Calculated properties

At the SG4 level, a (110) film of CdSiSb2 (about 9 Å thick (on the ordered crystal's own axes), with P for the outermost Sb) shows an EA of 4.36 eV.

At the r2SCAN level, a (001) film of magnesium zirconium nitride (MgZrN₂) (film thickness ca. 11 Å, Miller–Bravais indices {11-20} in the hexagonal parent, Ca substitution at the outermost Mg positions) shows an EA of 1.40 eV.

According to HSE12s, the (112̄0) surface of copper iridium sulfide (CuIrS₂) in No. 166 (7.1 Å thick) has an EA of 4.64 eV.

According to rMS-RPBEl, the (110) surface of mercury antimonide (HgSb₂) in No. 141 (8.2 Å thick) has an EA of 3.73 eV.

At the HSE12 level, the (001) surface of barium zinc chloride (BaZnCl₄) in No. 60 (3.4 Å thick) shows an EA of 2.26 eV.

At the AM05 level, the point defect Vac_Pt× in a sheet of platinum nickel oxide (Pt₃NiO₈) (36-site supercell) shows an EA of 7.18 eV.

According to HSE06, the point defect Vac_F× (site 3 of 3) in a sheet of tin hafnium fluoride (Sn₂HfF₈) (33-site supercell) (remark: doubtful) has an EA of 2.96 eV.

At the TASK level, the PbK₂SeTe (010) surface in No. 11 (9.0 Å thick) shows an EA of 0.91 eV.